DFT results

compound  case  method  shortest bond from the adsorbed In to the surface's P [Å]  shortest bond from the adsorbed In to the surface's In [Å]  shortest bond from the adsorbed Cl to the surface's In [Å]
clean InP(110) slab  reaction InCl(g) → InCl* (adsorption of a growth species), 1.47 nm² supercell  r2SCAN+rVV10  2.71  3.09  2.59